DFT results

| compound | symmetry | functional | remark | energy relative to the composition-weighted average of Al3PAs2 and Al3SbAs2 in their Imm2 forms [meV atom⁻¹] |
|---|---|---|---|---|
| monoclinic Al6SbPAs4 | No. 8 | PBEsol | doubtful: it includes the strain energy of another functional's geometry | 8.722 |